First-principles data

Task: estimate the r²SCAN+U+rVV10 shifted to the HSE06 gap result for VFrBr3 (P63/mmc).
Answer: static refractive index n(0) 1.85, high-frequency dielectric constant 3.43, n(589 nm) 1.89, Δn (long-wavelength limit) 0.039, birefringence at 589 nm 0.045 and V-number 35

Task: estimate the r²SCAN+U shifted to the HSE06 gap result for orthorhombic lanthanum iron oxide.
Answer: static refractive index n(0) 2.24, high-frequency dielectric constant 5.01, n(589 nm) 2.32, Δn (long-wavelength limit) 0.028, birefringence at 589 nm 0.030 and V-number 20

Task: estimate the r²SCAN shifted to the HSE06 gap result for GaSrLiP2 (C2/m).
Answer: static refractive index n(0) 2.91, high-frequency dielectric constant 8.45, n(589 nm) 3.28, Δn (long-wavelength limit) 0.149, birefringence at 589 nm 0.358 and direct optical absorption onset E_onset at 1 μm⁻¹ 1.61 eV

Q: What does r²SCAN shifted to the HSE06 gap give for Cr2ScK3Se6 (C2/m)?
A: The static refractive index n(0) is 2.58, the high-frequency dielectric constant is 6.67, the n(589 nm) is 3.14, the Δn (long-wavelength limit) is 0.279, the birefringence at 589 nm is 0.708 and the direct optical absorption onset E_onset at 1 μm⁻¹ is 2.17 eV.

Q: What does r²SCAN shifted to the HSE06 gap give for normal spinel dimagnesium titanate?
A: The static refractive index n(0) is 1.88, the high-frequency dielectric constant is 3.54, the n(589 nm) is 1.91, the V-number is 40, the direct optical absorption onset E_onset at 1 μm⁻¹ is 6.36 eV and the calculated onset–gap separation (E_onset − E_gap) is 0.06 eV.
Measurements on it find a refractive index of 1.959 (cubic, at 589 nm).

Q: What does r²SCAN+rVV10 shifted to the HSE06 gap give for AmAgFr2Br6 (Fm-3m)?
A: The static refractive index n(0) is 1.90, the high-frequency dielectric constant is 3.61, the n(589 nm) is 2.16, the direct optical absorption onset E_onset at 1 μm⁻¹ is 2.06 eV, the calculated onset–gap separation (E_onset − E_gap) is 0.06 eV and the direct optical absorption onset E_onset at 10 μm⁻¹ is 2.95 eV.

Task: estimate the r²SCAN+rVV10 shifted to the HSE06 gap result for SrAt2 (P-3m1).
Answer: static refractive index n(0) 2.02, high-frequency dielectric constant 4.08, n(589 nm) 2.10, Δn (long-wavelength limit) 0.005, birefringence at 589 nm 0.005 and V-number 18

Q: What does r²SCAN+U shifted to the HSE06 gap give for Na2MnGaF7 (P3121)?
A: The static refractive index n(0) is 1.41, the high-frequency dielectric constant is 1.99, the n(589 nm) is 1.42, the Δn (long-wavelength limit) is 0.003, the birefringence at 589 nm is 0.003 and the V-number is 79.

Q: What does r²SCAN+rVV10 shifted to the HSE06 gap give for CsRbCl6 (P2/m)?
A: The static refractive index n(0) is 1.95, the high-frequency dielectric constant is 3.81, the n(589 nm) is 2.05, the Δn (long-wavelength limit) is 0.917, the birefringence at 589 nm is 1.095 and the direct optical absorption onset E_onset at 1 μm⁻¹ is 3.85 eV.

Q: What does r²SCAN+U shifted to the HSE06 gap give for ZnCrSiO5 (P-1)?
A: The static refractive index n(0) is 2.22, the high-frequency dielectric constant is 4.93, the n(589 nm) is 2.51, the Δn (long-wavelength limit) is 0.469, the birefringence at 589 nm is 0.903 and the direct optical absorption onset E_onset at 1 μm⁻¹ is 1.81 eV.

Q: What does r²SCAN+rVV10 shifted to the HSE06 gap give for PuHo2Tl3S6 (C2/m)?
A: The static refractive index n(0) is 2.46, the high-frequency dielectric constant is 6.05, the n(589 nm) is 2.58, the Δn (long-wavelength limit) is 0.022, the birefringence at 589 nm is 0.018 and the direct optical absorption onset E_onset at 1 μm⁻¹ is 2.61 eV.

Task: estimate the r²SCAN+U shifted to the HSE06 gap result for CoTlSbF6 (P3).
Answer: static refractive index n(0) 1.68, high-frequency dielectric constant 2.82, n(589 nm) 1.71, Δn (long-wavelength limit) 0.056, birefringence at 589 nm 0.063 and V-number 34

Task: estimate the r²SCAN shifted to the HSE06 gap with spin–orbit coupling result for In2RaPo4 (I422).
Answer: static refractive index n(0) 3.27, high-frequency dielectric constant 10.7, n(589 nm) 3.09, Δn (long-wavelength limit) 0.550, birefringence at 589 nm 0.351 and direct optical absorption onset E_onset at 1 μm⁻¹ 1.14 eV

Task: estimate the r²SCAN shifted to the HSE06 gap result for ScAg3F6 (P6322).
Answer: static refractive index n(0) 1.63, high-frequency dielectric constant 2.67, n(589 nm) 1.65, Δn (long-wavelength limit) 0.005, birefringence at 589 nm 0.005 and V-number 45

Task: estimate the r²SCAN+rVV10 shifted to the HSE06 gap result for TlNbCl6 (C2/c).
Answer: static refractive index n(0) 2.20, high-frequency dielectric constant 4.85, n(589 nm) 2.36, Δn (long-wavelength limit) 0.057, birefringence at 589 nm 0.086 and V-number 8.7

Task: estimate the r²SCAN shifted to the HSE06 gap result for disodium hexafluorotitanate (P321).
Answer: static refractive index n(0) 1.46, high-frequency dielectric constant 2.13, n(589 nm) 1.47, Δn (long-wavelength limit) 0.008, birefringence at 589 nm 0.008 and V-number 52
As measured, Na2TiF6 (P321) has a refractive index of 1.419 (at 589 nm, middle principal value).

Q: What does r²SCAN shifted to the HSE06 gap give for TcZn3Tl2F12 (R-3m)?
A: The static refractive index n(0) is 1.60, the high-frequency dielectric constant is 2.57, the n(589 nm) is 1.62, the Δn (long-wavelength limit) is 0.011, the birefringence at 589 nm is 0.013 and the V-number is 47.

Q: What does r²SCAN shifted to the HSE06 gap give for CrKRbO4 (P21/m)?
A: The static refractive index n(0) is 1.82, the high-frequency dielectric constant is 3.31, the n(589 nm) is 1.87, the Δn (long-wavelength limit) is 0.032, the birefringence at 589 nm is 0.036 and the V-number is 22.

Task: estimate the r²SCAN+U shifted to the HSE06 gap result for chromium orthoniobate (Pbcn).
Answer: static refractive index n(0) 2.38, high-frequency dielectric constant 5.68, n(589 nm) 2.49, Δn (long-wavelength limit) 0.051, birefringence at 589 nm 0.067 and V-number 17

Task: estimate the r²SCAN+rVV10 shifted to the HSE06 gap result for tantalum(V) bromide (C2/m).
Answer: static refractive index n(0) 2.24, high-frequency dielectric constant 5.03, n(589 nm) 2.43, Δn (long-wavelength limit) 0.127, birefringence at 589 nm 0.197 and V-number 7.2

Task: estimate the r²SCAN+U shifted to the HSE06 gap result for MgMnTi(PO4)3 (Cc).
Answer: static refractive index n(0) 1.79, high-frequency dielectric constant 3.19, n(589 nm) 1.84, Δn (long-wavelength limit) 0.036, birefringence at 589 nm 0.043 and V-number 15

Task: estimate the r²SCAN+rVV10 shifted to the HSE06 gap result for HgAg2SCl2 (Cmc21).
Answer: static refractive index n(0) 2.19, high-frequency dielectric constant 4.79, n(589 nm) 2.28, Δn (long-wavelength limit) 0.035, birefringence at 589 nm 0.043 and direct optical absorption onset E_onset at 1 μm⁻¹ 3.00 eV

Q: What does r²SCAN+rVV10 shifted to the HSE06 gap give for HfCs2Br4F2 (I4/mmm)?
A: The static refractive index n(0) is 1.73, the high-frequency dielectric constant is 2.99, the n(589 nm) is 1.76, the Δn (long-wavelength limit) is 0.095, the birefringence at 589 nm is 0.112 and the V-number is 32.

Q: What does r²SCAN shifted to the HSE06 gap give for Zr3Lu4O12 (P-1)?
A: The static refractive index n(0) is 2.01, the high-frequency dielectric constant is 4.04, the n(589 nm) is 2.04, the Δn (long-wavelength limit) is 0.037, the birefringence at 589 nm is 0.040 and the V-number is 46.

Q: What does r²SCAN+rVV10 shifted to the HSE06 gap give for MnY2Se4 (Fd-3m)?
A: The static refractive index n(0) is 2.48, the high-frequency dielectric constant is 6.16, the n(589 nm) is 2.70, the direct optical absorption onset E_onset at 1 μm⁻¹ is 2.95 eV, the calculated onset–gap separation (E_onset − E_gap) is 0.93 eV and the direct optical absorption onset E_onset at 10 μm⁻¹ is 3.33 eV.

Task: estimate the r²SCAN+rVV10 shifted to the HSE06 gap result for AlGePo (R-3m).
Answer: static refractive index n(0) 3.26, high-frequency dielectric constant 10.6, n(589 nm) 3.64, Δn (long-wavelength limit) 0.228, birefringence at 589 nm 0.141 and direct optical absorption onset E_onset at 1 μm⁻¹ 1.31 eV

Task: estimate the r²SCAN+U+rVV10 shifted to the HSE06 gap result for SnMnGeCl6 (P-31c).
Answer: static refractive index n(0) 2.13, high-frequency dielectric constant 4.54, n(589 nm) 2.24, Δn (long-wavelength limit) 0.012, birefringence at 589 nm 0.007 and V-number 14

Q: What does r²SCAN shifted to the HSE06 gap with spin–orbit coupling give for KRb3Po2 (P-4m2)?
A: The static refractive index n(0) is 2.01, the high-frequency dielectric constant is 4.05, the n(589 nm) is 2.31, the Δn (long-wavelength limit) is 0.000, the birefringence at 589 nm is 0.001 and the direct optical absorption onset E_onset at 1 μm⁻¹ is 1.84 eV.

Q: What does r²SCAN shifted to the HSE06 gap give for C-type GaP3O9 (Cc)?
A: The static refractive index n(0) is 1.61, the high-frequency dielectric constant is 2.58, the n(589 nm) is 1.62, the Δn (long-wavelength limit) is 0.015, the birefringence at 589 nm is 0.016 and the V-number is 84.

Task: estimate the r²SCAN+rVV10 shifted to the HSE06 gap result for NaTlPuCl6 (P-31c).
Answer: static refractive index n(0) 1.85, high-frequency dielectric constant 3.43, n(589 nm) 1.99, Δn (long-wavelength limit) 0.042, birefringence at 589 nm 0.194 and direct optical absorption onset E_onset at 1 μm⁻¹ 2.00 eV

Q: What does r²SCAN shifted to the HSE06 gap with spin–orbit coupling give for Mo2WTe2Se4 (P3m1)?
A: The static refractive index n(0) is 3.69, the high-frequency dielectric constant is 13.6, the n(589 nm) is 4.27, the Δn (long-wavelength limit) is 0.836, the birefringence at 589 nm is 1.158 and the direct optical absorption onset E_onset at 1 μm⁻¹ is 1.26 eV.

Task: estimate the r²SCAN shifted to the HSE06 gap result for MnAgSe2 (Pm).
Answer: static refractive index n(0) 3.38, high-frequency dielectric constant 11.4, n(589 nm) 3.74, Δn (long-wavelength limit) 0.604, birefringence at 589 nm 0.567 and direct optical absorption onset E_onset at 1 μm⁻¹ 1.22 eV